Calculated properties

Crystal	Space group	Case	Functional	Remark	Result
third transition state in the aqueous cleavage of the Zr-O bond of Zr(OH)3-OZr(OH)3 (a cluster model of ZrO2) by oxalic acid	-	3 further explicit waters, etchant at 1 mol/L, a path on which the metal first binds the new group; at this point: Zr-O breaks	B3LYP-D4/C-PCM	-	Zr–O(leaving group) distance 3.176 Å; imag. freq. (abs. value) 116 cm^-1
the gas-phase reaction Hf(OH)(OMe)3 → Hf(OMe)3 + OH	-	-	PBE0-D3(BJ)	not checked against measurements	entropy of reaction, ΔS_rxn (T = 298 K, P = 1 bar) 142 J/(mol K)
α-cristobalite SiO2(101) surface with 4.9 single silanol groups per nm²	-	band of the O-H stretch of weakly hydrogen-bonded OH bonded to Si (the lower in wavenumber of 2 such; 3 modes per cell) at the reacting site before the step O-H* + Si(nPr)(OMe)3 → O-Si(nPr)(OMe)2* + MeOH, in-plane cell area of 1.6 nm²	r2SCAN+rVV10	not checked against measurements	IR band intensity per simulation cell (electric field along the surface normal) 54 km/mol
a-HfO2, initially bare, after adding HBr at 10.0 nm⁻²	-	recoil ejection of H3O from the surface, single-trajectory MD, 6.074 eV outward-normal recoil of the intact H3O, which has no covalent bonds to the surface and its O 1.36 Å below the highest atom, 1.19 nm² cell, 0 K	r2SCAN molecular dynamics	a learned potential made the glass	out-of-plane translational kinetic energy of the H3O group at time 6.65 fs 5.89 eV; out-of-plane translational kinetic energy of the H3O group at time 13.52 fs 5.53 eV; out-of-plane translational kinetic energy of the H3O group at time 20.25 fs 5.23 eV; out-of-plane translational kinetic energy of the H3O group at time 26.98 fs 4.95 eV; out-of-plane translational kinetic energy of the H3O group at time 34.29 fs 4.57 eV; out-of-plane translational kinetic energy of the H3O group at time 41.39 fs 4.14 eV
amorphous In-Ga-Zn oxide (In:Ga:Zn = 1:2:1)	-	Ga atom (bonded to 4 O and 1 H; to 4 O without the defect; 1.74 Å from the defect) at an O vacancy with one H 3.9 Å away (charge -1; as H on metal; the missing O was bonded to 2 Ga and 1 Zn; the metals nearest to the vacant site are Ga at 1.3 Å, Ga at 2.1 Å, In at 2.1 Å, Ga at 3.3 Å and Ga at 3.4 Å)	r²SCAN	not checked against measurements; a learned potential made the glass; metals trap two of the electrons, and in HSE06 such forms are almost never as stable as charge +1; without the cell's charged background, about 0.2 eV higher per unit of positive charge; with the core hole its sign may differ	initial-state Ga 1s core-level binding energy shift relative to the Ga average in the defect-free film 0.14 eV; Ga 1s BE shift (initial state only, same atom, defective minus pristine) 0.24 eV
cubic Cu (copper)	Fm-3m	foreign Pd atom on the (100) crystal face, unreconstructed vicinal (9 -1 1) surface, steps along [011], terrace width 11.4 Å, one Pd per 7.6 Å of step length, Pd substituting for a surface-layer Cu atom at the foot of the step	GGA-PBEsol	-	height relative to the unrelaxed step edge -1.64 Å; lateral offset from the unrelaxed step edge toward the lower terrace 1.35 Å; shortest palladium-copper distance 2.53 Å
the reaction Ru(chd)(CO)* → Ru(chd)* + CO* on Al/Ru-terminated RuAl(110)	-	chd: 1,3-cyclohexadiene	harmonic transition-state theory on optB88-vdW//rev-vdW-DF2	the same calculation in rev-vdW-DF2 missed its lab check on barriers	log10 of the forward rate constant in s⁻¹ at 200 °C 10.3; log10 of the forward rate constant in s⁻¹ at 300 °C 10.9; log10 of the forward rate constant in s⁻¹ at 400 °C 11.3; log10 of the backward rate constant in site⁻¹ s⁻¹ at 300 °C and unit coverages 7.8
HfN	Fm-3m	dissolved Ir, rich limits set by the pure elements or spontaneous vacancies, ignoring other compounds	RPBE on r2SCAN geometries	the same calculation in r2SCAN missed its lab check	Q (V_Hf mechanism, equilibrium, Hf-rich, from the most stable site) 4.16 eV; equilibrium activation energy Q for diffusion via N vacancies in the Hf-rich limit, measured from its lowest-energy site 2.93 eV; equilibrium activation energy Q for diffusion via Hf vacancies in the N-rich limit, measured from its lowest-energy site 2.49 eV; Q (V_N mechanism, equilibrium, N-rich, from the most stable site) 4.32 eV
a-InGaZnO4 cooled at a rate of 3 × 10¹² K/s	-	O atom (bonded to 1 Ga and 3 Zn; 2.91 Å from the defect) at an O vacancy holding one H (charge -1; as H on metal; the missing O was bonded to 2 Ga and 2 Zn; nearest metals Ga at 1.6 Å, Zn at 1.7 Å, Zn at 2.0 Å, Ga at 2.5 Å and Zn at 3.4 Å)	r²SCAN	not checked against measurements; a learned potential made the glass; it may ionize in a larger cell; metals trap two of the electrons, and in HSE06 such forms are almost never as stable as charge +1; without the cell's charged background, about 0.2 eV higher per unit of positive charge; with the core hole its sign may differ	initial-state O 1s core-level binding energy shift relative to the O average in the defect-free film 0.16 eV; O 1s BE shift (initial state only, same atom, defective minus pristine) -0.19 eV
surface step HCOOH* + Br* → HCOO* + HBr* on the (110) face of tungsten	-	-	harmonic transition-state theory on optB88-vdW//rev-vdW-DF2	the same calculation in rev-vdW-DF2 missed its lab check on barriers	log10 k_fwd (s⁻¹ per site, unit coverages) at 200 °C -0.4; log10 k_fwd (s⁻¹ per site, unit coverages) at 300 °C 2.1; log10 k_fwd (s⁻¹ per site, unit coverages) at 400 °C 3.9; log10 of the backward rate constant in site⁻¹ s⁻¹ at 300 °C and unit coverages 12.0
the aqueous cleavage of the Si-O bond of Si(OH)F2-OH by H2PO4⁻	-	3 further explicit waters, etchant at 1 mol/L, associative path	r2SCAN-D4/SMD//B3LYP-D4	this method missed its lab check	Δ‡G at 25 °C (greatest increase from the reactants or any preceding local minimum) 42.1 kJ/mol; decadic logarithm of the Eyring–Polanyi rate per bond in s⁻¹ at 25 °C with etchant at 1 mol dm⁻³ 5.4
clean bixbyite In2O3(111) surface	-	surface O atom (bonded to 2 In, and to O of the adsorbate; 0.2 Å above the adsorbate-free surface's top heavy atom) beside adsorbed atomic O, coverage = 0.56/nm2	PBEsol ΔSCF on r2SCAN+rVV10 geometries	a bond of the surface opens	O 1s core-level binding energy (CLBE, from the surface's pre-adsorption vacuum level, aligned to one measured peak) 536.40 eV; O 1s BE shift from the substrate signal 1.30 eV
monoclinic zirconia	P21/c	Au(Zr) center, charge 0, spin 1/2, about C1 symmetry, nucleus: Au with 4 O at 1.94 to 2.01 Å, part of the defect, 3.03 Å from the atom with the most spin	PBEsol on HSE06 geometries	transition-metal guests' couplings missed their lab check; this charge is never the stable one	¹⁹⁷Au isotropic hyperfine coupling constant 12.7 MHz; ¹⁹⁷Au anisotropic hyperfine coupling b (A∥ = a + 2b) 0.73 MHz
an extra Ir atom in amorphous La2O3	-	charge 0, mean over cells' lowest sites	r²SCAN	a learned potential made the glass; charge or spin leaves the guest in some cells	Bader charge of Ir 0.02 e; total spin moment of the cell 1 Bohr magnetons
gaseous As(OH)2	-	name: dihydroxoarsenic	G0W0@ωB97X-D3(BJ)//ωB97X-D3(BJ)	not checked against measurements	ionisation energy of occupied level 13, counted from the highest, degenerate levels grouped 30.9 eV; ionisation energy of occupied level 14, counted from the highest, degenerate levels grouped 31.8 eV
α-Al2O3(0001) slab with a fluorinated surface holding 15.3 F per nm²	-	ligand transfer F* + TiCl4 → Cl* + TiFCl3, which hands Cl to a top Al atom (originally bonded to 3 O and 3 F; already with 1 Cl in place of as many F), surface area of 1.37 nm² per cell	rev-vdW-DF2//r2SCAN+rVV10	not checked against measurements	adsorption energy E_ads prior to reaction, with negative values for exothermic adsorption -0.31 eV; ΔEr between separated reactants and separated products, surface in its lowest-lying structure found 1.07 eV
gallium zinc oxide (amorphous, 1 Ga per 5 Zn)	-	O atom (bonded to 1 Ga and 2 Zn; 2.79 Å from the defect) at an O vacancy holding two H (charge +2; as one H on metal and a hydroxyl; the missing O was bonded to 1 Ga and 3 Zn; nearest metals Ga at 1.7 Å, Zn at 2.1 Å, Zn at 2.1 Å, Zn at 2.3 Å and Zn at 3.4 Å)	HSE06 on r2SCAN geometries	such values missed their lab check; a learned potential made the glass	C_Q(¹⁷O) 4.88 MHz
XeF2 on GaN(0001) terminated by a 3:1 mix of NH2 and NH3 on the top Ga atoms	-	coverage 0.95 per nm², reacted: split into Xe (unbound) and 2 × F (unbound), 2 Xe-F bonds opened	rev-vdW-DF2//r2SCAN+rVV10	not checked against measurements; the slab has an unscreened polarization field; other products may be lower	reactive adsorption energy from the gas (negative if exothermic) -3.11 eV
4H-silicon carbide	P63mc	Ti(Si)-F(i), ground-state configuration in each charge state	HSE	not checked against measurements	lowest principal value of the defect elastic dipole, q = -1, Fermi energy at the valence-band maximum (expansion positive) 18.4 eV; intermediate principal double-force moment of the defect (elastic dipole, positive = expansive), charge -1, Fermi level at the top of the valence band 19.5 eV; largest principal value of the elastic dipole tensor in charge state -1 with the Fermi level at the VBM (positive for lattice expansion) 22.5 eV
AlH(iPr-amd) adsorbed on Al-terminated Ni2Al3(10-11)	-	iPr-amd: N,N'-diisopropylacetamidinate	rev-vdW-DF2	-	adsorbate-induced work function change, one adsorbate per 1.93 nm² -0.35 eV; harmonic ν_max of the adsorbate 3035 cm^-1
NH2/NH-terminated β-Si3N4(0001) with 6.0 NH2 nm⁻² and 6.0 NH nm⁻²	-	C atom (in a molecule with no bond to the surface; bonded to 2 H and 2 C) of intact adsorbed (3-aminopropyl)triethoxysilane, coverage = 0.67/nm2	PBEsol ΔSCF on r2SCAN+rVV10 geometries	not checked against measurements	core-level C 1s binding-energy shift (relative to C bonded to 2 H and 2 C in gaseous APTES) -0.89 eV
N on Si's site with added H near the interface of pseudomorphic Si0.75Ge0.25 on Si(001)	-	within Si0.75Ge0.25, 7.9 Å from interface no. 1	HSE	one site in one model	total spin magnetization in charge state -1 1 Bohr magnetons; largest Hirshfeld atomic magnetic moment, on Ge, in charge state -1 0.32 Bohr magnetons
hydroxylated bixbyite Y2O3(111), with 3.1 bridging OH per nm²	-	Cl atom (bonded to 3 Y of the surface) of reacted SiMe3Cl (split into C3H9Si (on O) and Cl (on Y)), coverage 0.52 per nm²	HSE06 ΔSCF on r2SCAN+rVV10 geometries	not checked against measurements; other products may be lower	core-level shift (CLS) of Cl 2p3/2 with respect to Cl bound to Si in the free chlorotrimethylsilane molecule -3.07 eV
aqueous OH⁻-mediated cleavage of Si-O in Si(OH)3-OAl(OH)3⁻, a cluster mimicking Al silicate	-	with 3 extra explicit water molecules and 1 M etchant, via an associative route	ωB97M-V/SMD//B3LYP-D4	this method missed its lab check; continuum solvation is poor at so high a charge; the metal has fewer neighbors than in many solids, so may react far more easily than its film; the metal may hold too few waters; forms with a further bridge, which can be much lower, were left out	ZPE correction to the activation free energy at 25 °C 17.4 kJ/mol; thermal correction to ΔH‡ at 25 °C (ZPE not included) -9.1 kJ/mol
reaction CH2N* → CH2* + N* on Al-terminated D023-ZrAl3(110)	-	-	optB88-vdW//rev-vdW-DF2	the same calculation in rev-vdW-DF2 missed its lab check	forward activation barrier from the adsorbed reactant 1.25 eV
substitutional Sc at the Mo site 2.4 Å below the Si-terminated (10-11) surface of hexagonal MoSi2	-	-	rev-vdW-DF2	this method missed its lab check on pure metals	substitutional formation energy E_form (Sc supplied by solid scandium, Mo removed to solid molybdenum) 0.41 eV; segregation energy relative to the equivalent site 4.6 Å below the surface (negative if this site is favored) 0.04 eV
gaseous SiCl3(NHMe)	-	name: trichloro(methylamino)silane	binary-encounter-Bethe (BEB) theory on Hartree-Fock orbitals with an ωB97M-V threshold	this method missed its lab check	maximum of the total ionization cross section σ_ion(E) for electron collisions 16.2 Å²
Rh thermal ALD process [RhCl(CO)2]2/O3/H2 on Rh(100)	-	doses: 10 Pa for 2 s then 100 Pa for 10 s then 100 Pa for 10 s, with 5 s purges	a mean-field microkinetic model on rev-vdW-DF2 (worse than guessing on published processes)	this model missed its lab check; the model has no sink for the precursor's carbon, so any that stays limits growth; no sign that the precursor is stable; saturation is unsure, as dense layers rebuild the surface; the film may be impure; by-products leave only because the model's crowding weakens their binding	highest temperature of the ALD window, scanned from 50 to 400 °C 225 °C
SiO2/Si(001) (model 4)	-	Si atom (bonded to 1 F at 1.57 Å and 3 O at 1.61 to 1.62 Å; bonded to the added F; 3.4 Å into the amorphous SiO2 from the interface) at a Si dangling bond (backed by three O) with added F (charge 0; 2.6 Å into the amorphous SiO2 from the interface) in a stack	HSE06 ΔSCF	atoms' shifts narrowly missed their lab check; one small model of the interface; the frozen core made Si's shifts 12% too large in test molecules	Si 2p BE shift vs. the same atom without the defect 0.97 eV
orthorhombic Si2N2O (disilicon dinitride oxide)	Cmc21	F(O)-O(N), +1 charge state, S = 1/2, symmetry close to C1	PBEsol on HSE06 geometries	this charge is never the stable one	net spin magnetization summed over all F sites 0.12 electrons; net spin magnetization summed over all N sites 0.15 electrons; net spin magnetization summed over all O sites 0.15 electrons; net spin magnetization summed over all Si sites 0.57 electrons
Na2Si2O5 in the amorphous state	-	reaction Na-O + H2 → Na-H + H-O of one molecule with one Na-O bond, at a representative 2.24 Å Na–O bond, with the attacked Na coordinated by 5 O, and the leaving O by 1 Si and 3 Na at 86°, 116° and 120° to that bond	transition-state theory on r2SCAN+rVV10	not checked against measurements; a learned potential made the glass; other bonds change too; rough, as the saddle's unstable mode wasn't resolved; the attacked bond doesn't fully break; no tunnelling or back reaction	common logarithm of the preexponential factor A in s⁻¹ (T = 25 °C, zero-point contribution included) 12.2; common logarithm of the preexponential factor A in s⁻¹ (T = 400 °C, zero-point contribution included) 11.6; common logarithm of the preexponential factor A in s⁻¹ (T = 900 °C, zero-point contribution included) 11.4
diamond cubic silicon	Fd-3m	Au(Si)-Li(i), charge 0, spin 1, about C3v symmetry, nucleus: Si with 4 Si at 2.36 Å, 5.95 Å from the atom with the most spin, mean of 6 alike	r2SCAN on HSE06 geometries	the ground state is unsure	N↑ − N↓ in the atom's Voronoi cell 0.033 electrons